Q: What does r2SCAN, intrinsic part, bands filled at 300 K give for Pd2Pt [C2/m, monoclinic]?
A: The SHC for spin along the spin-current direction (r2SCAN) is 421 ħ/e S/cm and the spin-Hall conductivity (SHC) at the r²SCAN level is 1449 ħ/e S/cm.

Task: estimate the r²SCAN result for the (111) surface of Cs4GaAlBi4 [Pnma] (remark: perhaps lowered by a distortion).
Answer: specific surface energy 0.25 J m-2